DFT results

moganite (SiO$_{2}$) in No. 15, -3% [100] uniaxial strain | PBEsol | effective mass of electrons 0.50 m₀ [measured: SiO2 (amorphous): electron mass = 0.5 m_e (film, tunnelling effective mass, thermally grown thin oxide, Fowler-Nordheim tunnelling)]